{"compound": "Ge2Sn3S2Se8", "space_group": "P3m1", "system": "on the lattice of Zr2Sn3S2Se8", "method": "r2SCAN-L", "calculated min. direct gap [eV]": 0.538}